rhombohedral Cs₂AcU₃O₁₂ (space group #166) by r²SCAN => Ac 6d projected DOS at the Fermi level (states/eV per Ac atom) 0.13, Ac 5f projected DOS at the Fermi level (states/eV per Ac atom) 0.070, U 6d projected DOS at the Fermi level (states/eV per U atom) 0.013, U 5f projected DOS at the Fermi level (states/eV per U atom) 0.42, O 2p projected DOS at the Fermi level (states/eV per O atom) 0.58
Th6Mn23-type Hf₆Co₂₃ by r²SCAN => bulk elastic modulus 181 GPa
triclinic C₁₆H₁₆CoN₂O₄ (space group #2) by r2SCAN+rVV10 => stiffness coefficient c24 4.8 GPa, stiffness coefficient c25 -6.4 GPa, stiffness coefficient c26 4.2 GPa, stiffness coefficient c34 32.7 GPa, stiffness coefficient c35 -18.2 GPa, stiffness coefficient c36 -6.6 GPa
tetragonal Y₅Ag₂Sb (space group #140) by r²SCAN => unscreened plasma energy of the conduction electrons 2.08 eV, smallest eigenvalue of the unscreened plasma frequency tensor 1.91 eV, ħω of the lowest plasmon 12.99 eV, Q_LSP (−ε′/ε″) at 633 nm 0.37, solar energy absorption of an opaque layer 45 %, visible light transmittance of a 10 nm film 42 %